First-principles data

| Crystal | Symmetry | Method | Calculated E_gap [eV] |
|---|---|---|---|
| Ti2Pt2NiCuAl2 | #115 | HSEsol | 0.00 |